{"formula": "CaNi2Rh3", "sg": "P6/mmm", "xc": "r2SCAN", "bulk modulus [GPa]": 166}